DFT results

| compound | symmetry | case | functional | remark | result |
|---|---|---|---|---|---|
| GaAlSb₂ (gallium aluminum antimonide) | P4̄m2, tetragonal | - | PBE | - | heat of formation -0.16 eV/atom |
| InSe (indium selenide) | - | 2D slab, 2L, θ = 180°, Se atop In | PBEsol | - | IP 5.51 eV |
| GeNa₄O₆Si | Cm, monoclinic | periodic 1/1 multilayer | LDA | - | hole effective mass mh* harmonically averaged over directions 3.402 mₑ |
| GeO₄Si | Pmn2₁, orthorhombic | - | r2SCAN | - | average electron effective mass 0.40 mₑ |
| PtO₂ (platinum oxide) | - | 2D slab, double layer, interlayer rotation 180°, O over a subsurface O site | LDA | - | calculated Eg 1.48 eV |
| GaTe (gallium telluride) | - | 2D slab, bilayer, 0° twist, Te at the hollow site | LDA | doubtful | E_vac − E_CBM 4.27 eV |
| Ti2PI | P-6m2 | - | PET-OMat-S (machine-learned potential) | - | incompressibility 86 GPa |
| InSScTe₂ | - | 2D slab | PBE+D3(BJ) | - | heat of formation -0.85 eV/atom |
| SSeW | - | 2D slab, bilayer, parallel stacking, Se over W | r²SCAN+rVV10 | - | calculated Eg 1.10 eV |
| NiPtFe2 | P4/mmm | 3 + 3 superlattice | PBE | doubtful | heat of formation -0.12 eV/atom |
| PdCuSnBi | P3m1 | - | optB88-vdW | - | mean atomic volume 22.3 Å³ per atom |
| PbHgTe₂ (lead mercury telluride) | - | 2D slab | HSE06 | doubtful | E_vac − E_CBM 4.43 eV |